Computed values

At the DFT-r2SCAN level, the fluorine–nitrogen complex (F_{O}–N_{O}) in sinoite (disilicon dinitride oxide) (in its lowest form at each charge) (remark: the supercell may bias an open shell's anisotropy; not checked against measurements) shows a lowest eigenvalue of the elastic dipole tensor in charge state +1, with the Fermi level at the VBM (positive for lattice expansion) of -0.9 eV, an intermediate principal value of the elastic dipole tensor (positive = expansive) for charge state +1, Fermi level at the VBM of 0.8 eV and a maximum principal elastic dipole, charge +1, EF − E_VBM = 0 (positive for expansion) of 3.9 eV.
At the DD-r²SCAN level, the magnesium–oxygen complex (Mg_{Ga}–O_{P}) in gallium(III) phosphide (in its lowest form at each charge) (remark: not checked against measurements) shows a minimum principal component of the elastic dipole tensor for q = 0 (positive = expansive) of -8.0 eV, an intermediate eigenvalue of the elastic dipole tensor in charge state 0 (positive for lattice expansion) of -8.0 eV and a largest eigenvalue of the defect force-dipole tensor at charge 0 (positive when the defect expands the lattice) of -6.2 eV.
According to DD-r²SCAN, platinum incorporated on the silicon sublattice (Pt_{Si}) in β-silicon carbide (in its lowest form at each charge) (remark: not checked against measurements) has a lowest eigenvalue of the elastic dipole tensor in charge state +1, with the Fermi level at the VBM (positive for lattice expansion) of 6.6 eV, an intermediate principal value of the elastic dipole tensor (positive = expansive) for charge state +1, Fermi level at the VBM of 6.6 eV and a maximum principal elastic dipole, charge +1, EF − E_VBM = 0 (positive for expansion) of 13.1 eV.
At the DFT-r2SCAN level, a silver interstitial (Ag_{i}) in wurtzite beryllia in P63mc (in the lowest form on its migration path) (remark: a rival form or path lies close; the supercell may bias an open shell's anisotropy; not checked against measurements) shows a minimum principal component of the elastic dipole tensor for q = 0 (positive = expansive) of 30.8 eV, an intermediate eigenvalue of the elastic dipole tensor in charge state 0 (positive for lattice expansion) of 31.2 eV and a largest eigenvalue of the defect force-dipole tensor at charge 0 (positive when the defect expands the lattice) of 42.0 eV.
At the DFT-r2SCAN level, Ge on Ga's site next to interstitial N in wurtzite GaN in P63mc (in its lowest form at each charge) (remark: not checked against measurements) shows a lowest eigenvalue of the elastic dipole tensor in charge state +1, with the Fermi level at the VBM (positive for lattice expansion) of 7.7 eV, an intermediate principal value of the elastic dipole tensor (positive = expansive) for charge state +1, Fermi level at the VBM of 13.8 eV and a maximum principal elastic dipole, charge +1, EF − E_VBM = 0 (positive for expansion) of 21.8 eV.
At the DFT-PBEsol level, interstitial Ar in rhombohedral LaAlO3 in R-3c (in the lowest form on its migration path) (remark: rough, as the host's stress is far from linear; a rival form or path lies close; not checked against measurements) shows a minimum principal component of the elastic dipole tensor for q = 0 (positive = expansive) of 25.9 eV, an intermediate eigenvalue of the elastic dipole tensor in charge state 0 (positive for lattice expansion) of 34.6 eV and a largest eigenvalue of the defect force-dipole tensor at charge 0 (positive when the defect expands the lattice) of 40.4 eV.
At the DFT-HSE06 level, the lithium–lithium complex (Li_{Al}–Li_{Al}) in aluminum nitride (in its lowest form at each charge) (remark: the pair may not be bound; not checked against measurements) shows a lowest eigenvalue of the elastic dipole tensor in charge state -3, with the Fermi level at the VBM (positive for lattice expansion) of -11.0 eV, an intermediate principal value of the elastic dipole tensor (positive = expansive) for charge state -3, Fermi level at the VBM of 23.8 eV and a maximum principal elastic dipole, charge -3, EF − E_VBM = 0 (positive for expansion) of 24.2 eV.
According to DFT-r2SCAN, the silicon–tantalum complex (Si_{Hf}–Ta_{Hf}) in HZO in Pc (an ordered alloy, in its lowest form at each charge) (remark: not checked against measurements) has a lowest eigenvalue of the elastic dipole tensor in charge state -1, with the Fermi level at the VBM (positive for lattice expansion) of -5.2 eV, an intermediate principal value of the elastic dipole tensor (positive = expansive) for charge state -1, Fermi level at the VBM of 6.5 eV and a maximum principal elastic dipole, charge -1, EF − E_VBM = 0 (positive for expansion) of 7.4 eV.
At the DFT-HSE06 level, the fluorine–yttrium complex (F_{O}–Y_{Ge}) in hexagonal germania (in its lowest form at each charge) (remark: not checked against measurements) shows a lowest eigenvalue of the elastic dipole tensor in charge state -2, with the Fermi level at the VBM (positive for lattice expansion) of 2.8 eV, an intermediate principal value of the elastic dipole tensor (positive = expansive) for charge state -2, Fermi level at the VBM of 3.5 eV and a maximum principal elastic dipole, charge -2, EF − E_VBM = 0 (positive for expansion) of 11.7 eV.
According to DD-r²SCAN, C on Al's site next to Cl on O's site in α-Al2O3 in R-3c (in its lowest form at each charge) (remark: not checked against measurements) has a minimum principal component of the elastic dipole tensor for q = 0 (positive = expansive) of 14.9 eV, an intermediate eigenvalue of the elastic dipole tensor in charge state 0 (positive for lattice expansion) of 18.5 eV and a largest eigenvalue of the defect force-dipole tensor at charge 0 (positive when the defect expands the lattice) of 26.5 eV.
According to DD-r²SCAN, the carbon–gallium complex (C_{As}–Ga_{As}) in gallium(III) arsenide (in its lowest form at each charge) (remark: the spin is unsure) has a minimum principal component of the elastic dipole tensor for q = 0 (positive = expansive) of -12.7 eV, an intermediate eigenvalue of the elastic dipole tensor in charge state 0 (positive for lattice expansion) of -10.2 eV and a largest eigenvalue of the defect force-dipole tensor at charge 0 (positive when the defect expands the lattice) of -2.6 eV.
At the DD-r²SCAN level, the fluorine–lanthanum complex (F_{O}–La_{Hf}) in monoclinic hafnia in P21/c (in its lowest form at each charge) (remark: not checked against measurements) shows a lowest eigenvalue of the elastic dipole tensor in charge state -2, with the Fermi level at the VBM (positive for lattice expansion) of 16.3 eV, an intermediate principal value of the elastic dipole tensor (positive = expansive) for charge state -2, Fermi level at the VBM of 20.7 eV and a maximum principal elastic dipole, charge -2, EF − E_VBM = 0 (positive for expansion) of 27.2 eV.
According to DFT-r2SCAN, the indium–vacancy complex (In_{Ca}–v_{Ca}) in fluorite calcium fluoride (in the lowest form on its migration path) (remark: not checked against measurements) has a lowest eigenvalue of the elastic dipole tensor in charge state -1, with the Fermi level at the VBM (positive for lattice expansion) of 1.7 eV, an intermediate principal value of the elastic dipole tensor (positive = expansive) for charge state -1, Fermi level at the VBM of 3.3 eV and a maximum principal elastic dipole, charge -1, EF − E_VBM = 0 (positive for expansion) of 3.3 eV.
At the DFT-r2SCAN level, the germanium–hafnium complex (Ge_{Si}–Hf_{Si}) in β-silicon nitride in P63/m (in its lowest form at each charge) (remark: not checked against measurements) shows a lowest eigenvalue of the elastic dipole tensor in charge state -2, with the Fermi level at the VBM (positive for lattice expansion) of 9.5 eV, an intermediate principal value of the elastic dipole tensor (positive = expansive) for charge state -2, Fermi level at the VBM of 25.7 eV and a maximum principal elastic dipole, charge -2, EF − E_VBM = 0 (positive for expansion) of 41.9 eV.
According to DD-r²SCAN, iron incorporated on the hafnium sublattice (Fe_{Hf}) in zircon-type hafnium orthosilicate (in its lowest form at each charge) (remark: the supercell may bias an open shell's anisotropy; not checked against measurements) has a lowest eigenvalue of the elastic dipole tensor in charge state -1, with the Fermi level at the VBM (positive for lattice expansion) of -5.6 eV, an intermediate principal value of the elastic dipole tensor (positive = expansive) for charge state -1, Fermi level at the VBM of -5.6 eV and a maximum principal elastic dipole, charge -1, EF − E_VBM = 0 (positive for expansion) of -0.6 eV.
According to DD-r²SCAN, C on O's site next to Hf on Ga's site in beta-Ga2O3 in C2/m (in its lowest form at each charge) (remark: not checked against measurements) has a lowest eigenvalue of the elastic dipole tensor in charge state -1, with the Fermi level at the VBM (positive for lattice expansion) of 18.7 eV, an intermediate principal value of the elastic dipole tensor (positive = expansive) for charge state -1, Fermi level at the VBM of 21.1 eV and a maximum principal elastic dipole, charge -1, EF − E_VBM = 0 (positive for expansion) of 24.4 eV.